formula & symmetry & method & ΔE$_f$ [eV per atom] \\
\hline
Ta$_5$Sb & P-62m & SevenNet-l3i5 (machine-learned potential) & 0.05 \\